Simulation summary

At the DFT (r2SCAN) level, the (100) surface of ordered Sc0.75In0.25N (space group I4/mmm) (4.5 Å film) shows a mean nearest-neighbour distance of 2.170 angstrom, a z_max − z_min of the slab's atomic positions of 2.499 angstrom and a minimum nearest-neighbour distance of 2.122 angstrom.

At the DFT-PBEsol level, a (001) film of AuSn4 (about 10 Å thick, with Pd for the outermost Sn) shows a mean nearest-neighbour distance of 2.619 angstrom, a distance between the outermost atomic planes of 7.061 angstrom and a dNN between a substituted site and the rest of the film of 2.522 angstrom.

At the DFT-PBEsol level, the (001) surface of CoNiAl2 (space group P2_1) (13.7 Å film) shows a mean nearest-neighbour distance of 2.373 angstrom, a z_max − z_min of the slab's atomic positions of 12.94 angstrom and a minimum nearest-neighbour distance of 2.317 angstrom.

At the DFT-PBEsol level, the (001) surface of InBi (space group P4/nmm) (4.9 Å film) shows a mean nearest-neighbour distance of 3.059 angstrom, a z_max − z_min of the slab's atomic positions of 3.699 angstrom and a minimum nearest-neighbour distance of 3.059 angstrom.

According to DFT-PBEsol, the (11-20) surface of Fe3Ge2 (space group P-6m2) (5.9 Å film) has a mean nearest-neighbour distance of 2.357 angstrom, a z_max − z_min of the slab's atomic positions of 4.411 angstrom and a minimum nearest-neighbour distance of 2.289 angstrom.

At the DFT-PBEsol level, the (10-10) surface of SiC (space group P6_3/mmc) (7.4 Å film) shows a mean nearest-neighbour distance of 1.986 angstrom, a z_max − z_min of the slab's atomic positions of 6.386 angstrom and a minimum nearest-neighbour distance of 1.960 angstrom.

At the DFT-PBEsol level, a (001) thin film of Au2Al (about 9 Å thick, with Hg for the outermost Au) shows a mean nearest-neighbour distance of 2.800 angstrom, a distance between the outermost atomic planes of 8.333 angstrom and a dNN between a substituted site and the rest of the film of 3.111 angstrom.

According to DFT-PBEsol, the (11-20) surface of SrCu2Ga (space group R-3m) (8.4 Å film) has a mean nearest-neighbour distance of 2.576 angstrom, a z_max − z_min of the slab's atomic positions of 6.614 angstrom and a minimum nearest-neighbour distance of 2.413 angstrom.

At the DFT-PBEsol level, the (11-20) surface of 1T-PtTe2 (8.1 Å film) shows a mean nearest-neighbour distance of 2.606 angstrom, a z_max − z_min of the slab's atomic positions of 6.050 angstrom and a minimum nearest-neighbour distance of 2.582 angstrom.

At the DFT-PBEsol level, the (110) surface of B2 RuSi (12.4 Å film) shows a mean nearest-neighbour distance of 2.473 angstrom, a z_max − z_min of the slab's atomic positions of 10.39 angstrom and a minimum nearest-neighbour distance of 2.417 angstrom.

According to PBE+D3(BJ), a free-standing 2D crystal of Nb4FeSe8 (space group C2/m) (1 layer) has a mean nearest-neighbour distance of 2.500 angstrom, a distance between the outermost atomic planes of 9.393 angstrom, a unit cell dimension a of 3.430 angstrom and a unit cell dimension b of 5.911 angstrom.

At the DFT-PBE level, the (100) surface of YSc2In2N5 (space group C2/m) (19.0 Å film) shows a mean nearest-neighbour distance of 2.244 angstrom, a z_max − z_min of the slab's atomic positions of 17.63 angstrom and a minimum nearest-neighbour distance of 2.038 angstrom.

According to rVV10, a free-standing 2D crystal of ordered Bi2S1.5Se1.5 (space group Pm) (2 layers) has a mean nearest-neighbour distance of 2.767 angstrom, a distance between the outermost atomic planes of 22.96 angstrom and a mean spacing of neighbouring layers of 11.81 angstrom.

According to DFT-PBE, the (010) surface of ordered Ge0.5Si0.5O2 (space group P2_12_12) (9.4 Å film) has a mean nearest-neighbour distance of 1.742 angstrom, a z_max − z_min of the slab's atomic positions of 8.996 angstrom and a minimum nearest-neighbour distance of 1.642 angstrom.

According to DFT-PBE, the (001) surface of Mo2CoS4 (space group C2/m) (16.1 Å film) has a mean nearest-neighbour distance of 2.282 angstrom, a z_max − z_min of the slab's atomic positions of 15.27 angstrom and a minimum nearest-neighbour distance of 2.158 angstrom.

According to DFT-PBEsol, the (110) surface of TiNbRu2 (space group P4/mmm) (4.3 Å film) has a mean nearest-neighbour distance of 2.545 angstrom, a z_max − z_min of the slab's atomic positions of 2.227 angstrom and a minimum nearest-neighbour distance of 2.536 angstrom.

At the DFT-PBEsol level, the (001) surface of TiSe (space group Pnma) (12.3 Å film) shows a mean nearest-neighbour distance of 2.504 angstrom, a z_max − z_min of the slab's atomic positions of 11.25 angstrom and a minimum nearest-neighbour distance of 2.441 angstrom.

At the DFT-PBEsol level, the (100) surface of TiTaCo2Si2 (space group Pmn21) (7.3 Å film) shows a mean nearest-neighbour distance of 2.328 angstrom, a z_max − z_min of the slab's atomic positions of 5.862 angstrom and a minimum nearest-neighbour distance of 2.234 angstrom.

According to PBE+D3(BJ), a free-standing 2D crystal of Bi3SbTe6 (space group Pm) (1 layer) has a mean nearest-neighbour distance of 3.056 angstrom, a distance between the outermost atomic planes of 7.562 angstrom, a unit cell dimension a of 4.318 angstrom and a unit cell dimension b of 7.497 angstrom.

According to DFT-PBE, the (010) surface of GaAl2Sb3 (space group Imm2) (13.2 Å film) has a mean nearest-neighbour distance of 2.687 angstrom, a z_max − z_min of the slab's atomic positions of 11.57 angstrom and a minimum nearest-neighbour distance of 2.669 angstrom.

According to DFT-PBEsol, the (10-10) surface of TaN (space group P-62m) (7.5 Å film) has a mean nearest-neighbour distance of 2.076 angstrom, a z_max − z_min of the slab's atomic positions of 5.595 angstrom and a minimum nearest-neighbour distance of 2.044 angstrom.

At the DFT-PBEsol level, the (110) surface of chalcopyrite AgAlS2 (9.9 Å film) shows a mean nearest-neighbour distance of 2.285 angstrom, a z_max − z_min of the slab's atomic positions of 9.014 angstrom and a minimum nearest-neighbour distance of 2.160 angstrom.

According to DFT (r2SCAN), the (100) surface of matlockite-type BaFCl (10.9 Å film) has a mean nearest-neighbour distance of 2.770 angstrom, a z_max − z_min of the slab's atomic positions of 8.860 angstrom and a minimum nearest-neighbour distance of 2.513 angstrom.

At the DFT-PBEsol level, the (100) surface of Th2CoN3 (space group Immm) (7.0 Å film) shows a mean nearest-neighbour distance of 2.066 angstrom, a z_max − z_min of the slab's atomic positions of 5.196 angstrom and a minimum nearest-neighbour distance of 1.876 angstrom.

According to DFT-PBE, a sheet of HfTiTe3Se has a mean nearest-neighbour distance of 2.708 angstrom, a distance between the outermost atomic planes of 3.635 angstrom, a unit cell dimension a of 3.806 angstrom, a unit cell dimension b of 6.610 angstrom, a mean nearest-neighbour (NN) distance of selenium for a coordination number of 3 of 2.596 angstrom and a mean nearest-neighbour (NN) distance of tellurium for a coordination number of 3 of 2.853 angstrom.

According to DFT-PBE, the (110) surface of ZrTaC2 (space group P4/mmm) (9.2 Å film) has a mean nearest-neighbour distance of 2.215 angstrom, a z_max − z_min of the slab's atomic positions of 6.953 angstrom and a minimum nearest-neighbour distance of 2.075 angstrom.

At the DFT-PBE level, the (010) surface of AuCuSn8 (space group C222) (17.7 Å film) shows a mean nearest-neighbour distance of 2.788 angstrom, a z_max − z_min of the slab's atomic positions of 14.57 angstrom and a minimum nearest-neighbour distance of 2.724 angstrom.

At the DFT-PBE level, the (0001) surface of geikielite (MgTiO3) (space group R-3) (4.7 Å film) shows a mean nearest-neighbour distance of 1.822 angstrom, a z_max − z_min of the slab's atomic positions of 3.414 angstrom and a minimum nearest-neighbour distance of 1.756 angstrom.

According to DFT-PBEsol, the (100) surface of InGa2N3 (space group Cmc2_1) (9.9 Å film) has a mean nearest-neighbour distance of 1.932 angstrom, a z_max − z_min of the slab's atomic positions of 8.509 angstrom and a minimum nearest-neighbour distance of 1.834 angstrom.

At the DFT-PBE level, the (010) surface of TiSi (space group Cmmm) (8.4 Å film) shows a mean nearest-neighbour distance of 2.643 angstrom, a z_max − z_min of the slab's atomic positions of 6.309 angstrom and a minimum nearest-neighbour distance of 2.642 angstrom.

According to DFT-PBEsol, the (10-11) surface of Pt3Pd2 (space group R-3m) (9.5 Å film) has a mean nearest-neighbour distance of 2.678 angstrom, a z_max − z_min of the slab's atomic positions of 8.779 angstrom and a minimum nearest-neighbour distance of 2.654 angstrom.

At the DFT-PBE level, the (001) surface of ordered Sn0.5Ge0.5O2 (space group I4_1/a) (5.5 Å film) shows a mean nearest-neighbour distance of 1.853 angstrom, a z_max − z_min of the slab's atomic positions of 4.623 angstrom and a minimum nearest-neighbour distance of 1.809 angstrom.